First-principles data

1. Sc3Ir2Co [Cmmm], (010) surface, 20.1 Å film: PBEsol+DMFT largest long-lived d-shell local moment in the paramagnetic state 0.818 Bohr magnetons, maximum short-time (τ = 0) d-shell moment 1.554 Bohr magnetons, quasiparticle mass renormalisation 1.487
2. MnIrCoAl [F-43m], (110) surface, 8.3 Å film: PBEsol work function φ 4.83 eV
3. In2GaAl3Sb6 [P3m1], neutral In vacancy (site 1 of 2), 36-atom cell, from the pure elements: WC (remark: doubtful: it includes the strain energy of another functional's geometry) E_f 1.76 eV
4. Rb₂KCu₃AsP [No. 160]: PBEsol longitudinal acoustic velocity (polycrystalline average) 2.969 km s⁻¹, transverse elastic wave velocity in the polycrystal 1.433 km s⁻¹, Debye temperature from elastic constants 163.7 K
5. YCu3Al2 [P6/mmm], neutral N interstitial, 36-atom cell: LDA density of states N(E) averaged over approximately E_F ± 0.4 eV 0.422 states/eV per atom
6. MgAu₂Ga(10-10) surface [No. 194], slab thickness = 11.4 Å: PBEsol surface energy 1.37 J m-2
7. orthorhombic perovskite calcium hafnium sulfide(100) surface, slab thickness = 13.9 Å: r²SCAN electron affinity 4.20 eV
8. LaFe₂ [No. 227], neutral La-site vacancy, supercell size: 24 atoms: HSE06 (remark: doubtful) M_tot per cell 33.7 Bohr magnetons
9. Ta₄NbW(110) surface [No. 123], slab thickness = 9.2 Å: HISS+SOC (remark: doubtful) density of states N(E) averaged over approximately E_F ± 0.2 eV 0.725 states/eV per atom
10. BaHfAs2 [P63/mmc]: HSE06 density of states N(E) averaged over approximately E_F ± 0.2 eV 0.105 states/eV per atom
11. Ti₃MoC₄(11-20) surface [No. 166], slab thickness = 7.6 Å: r²SCAN mean NN distance 2.069 Å, film thickness measured between the outermost atomic centers 6.185 Å, shortest nearest-neighbor distance 1.987 Å
12. Ba₂IrZnN [No. 123], Cu on the Zn site, Cu doping level: 16.7%: optPBE-vdW density of states N(E) averaged over approximately E_F ± 0.4 eV 0.537 states/eV per atom